First-principles data

With GGA-PBEsol, we obtain for Ru₃Hf₃As₂P [P-6] (+3% biaxial strain in the (11-20) plane, other dimensions held) (remark: doubtful) a strain energy per atom of 39.06 meV/atom.
With PET-OMat-S (machine-learned potential), we obtain for MoTiSr₃O₇ [I4mm] (+3% biaxial strain in the (100) plane, other dimensions held) a strain energy per atom of 21.68 meV/atom and a mean in-plane stress (negative in compression) of 7.759 GPa.
With GFN1-xTB (tight binding), we obtain for willemite-II Si3N4 [I-43d] (+1% uniaxial strain along [111]) a strain energy per atom of 1.053 meV/atom and a longitudinal stress in uniaxial tension (+) or compression (−) of 3.235 GPa.
Calculations on SrPbZr2O6 [I-42m] (+1% uniaxial strain along [100]) with GGA-PBEsol yield a strain energy per atom of 0.720 meV/atom and a longitudinal stress in uniaxial tension (+) or compression (−) of 1.861 GPa.
Calculations on ordered TiPtGe₀.₅Si₀.₅ [Pmn2₁] (-0.5% uniaxial strain along [010]) with MACE-MPA-0 (machine-learned potential) yield a strain energy per atom of 0.189 meV/atom and a longitudinal stress in uniaxial tension (+) or compression (−) of -0.781 GPa.
With GGA-PBEsol, we obtain for Cu₃Co₃FeNb [P-4m2] (-3.6% uniaxial strain along [001], other dimensions held) (remark: doubtful) a strain energy per atom of 14.56 meV/atom.
With PET-OMat-S (machine-learned potential), we obtain for PbSiC₂ [P3m1] (-1.5% biaxial strain in the (10-10) plane) a strain energy per atom of 6.753 meV/atom and a mean in-plane stress (negative in compression) of -5.138 GPa.
Calculations on AuAlSb4O12 [P2/m] (+1.6% biaxial strain in the (010) plane, other dimensions held) with GGA-PBE yield a strain energy per atom of 5.092 meV/atom and a mean in-plane stress (negative in compression) of 3.906 GPa.
Calculations on 2H-SiC [P63mc] (-0.75% biaxial strain in the (0001) plane) with EDIP (force field) yield a strain energy per atom of 1.889 meV/atom and a mean in-plane stress (negative in compression) of -3.915 GPa.
Calculations on ordered PbSn₂S₁.₅Se₁.₅ [P2/m] (-1.6% biaxial strain in the (001) plane) with MACE-MPA-0 (machine-learned potential) yield a strain energy per atom of 2.350 meV/atom and a mean in-plane stress (negative in compression) of -0.862 GPa.
Calculations on ordered Hf₀.₂₅Zr₀.₅Ti₀.₂₅N [Pmm2] (+1.5% biaxial strain in the (001) plane) with MACE-MPA-0 (machine-learned potential) yield a strain energy per atom of 7.332 meV/atom and a mean in-plane stress (negative in compression) of 6.702 GPa.
With PET-OMat-S (machine-learned potential), we obtain for MoW₂C₃ [P-6m2] (+2% uniaxial strain along [11-20], other dimensions held) a strain energy per atom of 8.137 meV/atom and a longitudinal stress in uniaxial tension (+) or compression (−) of 12.27 GPa.